Crystal & Space group & Functional & Volume [Å³/atom] \\
\hline
ordered Ba$_{2}$MgSb$_{1.5}$As$_{0.5}$ & Cm & DFT-r2SCAN & 37 \\